DFT results

At the r2SCAN+rVV10 level, tetragonal GeLi₂SrTe₄ (I4̄2m) shows a shear modulus of 15 GPa and a Young's modulus of 38.5 GPa.

At the r2SCAN level, tetragonal Fe₃Pt (P4/mmm) shows a shear modulus of 71 GPa and a Young's modulus of 191 GPa.

According to r2SCAN+rVV10, NaLa2FeO6 (P21/c) has a shear modulus of 59 GPa and a Young's modulus of 151 GPa.

At the PBEsol level, Ti2W2C3 (Cmmm) shows a shear modulus of 178 GPa and a Young's modulus of 442 GPa.

According to r2SCAN, monoclinic Co₁₅IrPt₅₆ (C2/m) has a shear modulus of 96 GPa and a Young's modulus of 255 GPa.

At the r2SCAN+rVV10 level, LiLaTe2 (R-3m) shows a shear modulus of 17 GPa and a Young's modulus of 43 GPa.

According to r2SCAN, Ca5Mn11BeZnP12 (P1) has a shear modulus of 42 GPa and a Young's modulus of 102 GPa.

According to r2SCAN, hexagonal Ge₂Pt₂Sn (P6₃/mmc) has a shear modulus of 42 GPa and a Young's modulus of 114 GPa.

At the r2SCAN+rVV10 level, trigonal BaBi₂Mg₂ (P3̄m1) shows a shear modulus of 25 GPa and a Young's modulus of 61 GPa.

At the r2SCAN level, trigonal Al₃CuNi₂ (P3̄m1) shows a shear modulus of 83 GPa and a Young's modulus of 212 GPa.

According to r2SCAN+rVV10, orthorhombic MgRb₂Se₂SiTe₂ (P2₁2₁2) has a shear modulus of 13 GPa and a Young's modulus of 33 GPa.

At the r2SCAN level, tetragonal Ba₂N₂O₅SrTa₂ (I4/mmm) shows a shear modulus of 75 GPa and a Young's modulus of 189 GPa.

According to r2SCAN+rVV10, orthorhombic Al₅ILiSb₅ (Pmn2₁) has a shear modulus of 23 GPa and a Young's modulus of 58 GPa.

According to r2SCAN, tetragonal N₃Nb₂ (P4̄m2) has a shear modulus of 174 GPa and a Young's modulus of 444 GPa.

At the r2SCAN+rVV10 level, TiTa2Si6 (P6222) shows a shear modulus of 154 GPa and a Young's modulus of 362 GPa.

According to r2SCAN, tetragonal InN₆P₃ (I4̄2d) has a shear modulus of 80 GPa and a Young's modulus of 203 GPa.

At the r2SCAN level, tetragonal CaN₂Si (I4̄2d) shows a shear modulus of 84 GPa and a Young's modulus of 212 GPa.

At the r2SCAN level, orthorhombic AgAlO₄Zn₂ (Pmn2₁) shows a shear modulus of 37 GPa and a Young's modulus of 102 GPa.

At the r2SCAN+rVV10 level, BaTaO3 (Pm-3m) shows a shear modulus of 103 GPa and a Young's modulus of 264 GPa.

At the r2SCAN level, orthorhombic Nb₇O₈ (Cmmm) shows a shear modulus of 124 GPa and a Young's modulus of 316 GPa.

According to r2SCAN+rVV10, Mg2TlSn2As5 (P-4) has a shear modulus of 23 GPa and a Young's modulus of 61 GPa.

According to r2SCAN+rVV10, YAl3Te6 (P-31c) has a shear modulus of 8 GPa and a Young's modulus of 20 GPa.

According to r2SCAN, Lu2BeSiO6 (P21/c) has a shear modulus of 100 GPa and a Young's modulus of 259 GPa.

According to r2SCAN, monoclinic Gd₇O₃₂Ta₈Zr (C2) has a shear modulus of 73 GPa and a Young's modulus of 189 GPa.

At the r2SCAN+rVV10 level, KSc4Zr4Nb2C9F2 (R-3m) shows a shear modulus of 107 GPa and a Young's modulus of 266 GPa.

At the r2SCAN+rVV10 level, 3R-MoSe₂ shows a shear modulus of 34 GPa and a Young's modulus of 83 GPa.

At the PBEsol level, Sr3InGa3O6(AsO4)2 (P321) shows a shear modulus of 23 GPa and a Young's modulus of 62 GPa.

According to r2SCAN, La3TaSeS6 (P63) has a shear modulus of 22 GPa and a Young's modulus of 58 GPa.

According to r2SCAN, orthorhombic Be₃SSe₃Zn (Pmn2₁) has a shear modulus of 50 GPa and a Young's modulus of 123 GPa.

At the r2SCAN level, monoclinic Li₉N₃₀Ti₂₀ (C2/m) shows a shear modulus of 146 GPa and a Young's modulus of 357 GPa.

At the r2SCAN level, tetragonal Al₂As₄GeMg (I4̄2m) shows a shear modulus of 37 GPa and a Young's modulus of 93 GPa.

According to r2SCAN+rVV10, orthorhombic F₆K₂MgNb₂O₄ (Fmm2) has a shear modulus of 37 GPa and a Young's modulus of 93 GPa.